Calculated properties

gaseous GeF4(NCMe), name: (acetonitrile)tetrafluorogermanium
functional: ωB97X-D3(BJ)
shortest Ge-F distance (center to ligand): 1.712 Å
longest Ge-F distance (center to ligand): 1.721 Å
Ge-N distance: 2.285 Å
smallest F-Ge-F angle: 100 degrees
largest F-Ge-F angle: 117 degrees
smallest F-Ge-N angle: 80 degrees

gaseous GeF4(thf)⁺, doublet, in loosely held pieces, cation of: tetrafluoro(tetrahydrofuran)germanium
functional: ωB97X-D3(BJ)
shortest Ge-F distance: 1.684 Å
Ge-O distance: 4.121 Å

gaseous GeF4(OH2), name: aquatetrafluorogermanium
functional: ωB97X-D3(BJ)
shortest Ge-F distance (center to ligand): 1.704 Å
longest Ge-F distance (center to ligand): 1.719 Å
Ge-O distance: 2.249 Å
smallest F-Ge-F angle: 100 degrees
largest F-Ge-F angle: 117 degrees
smallest F-Ge-O angle: 79 degrees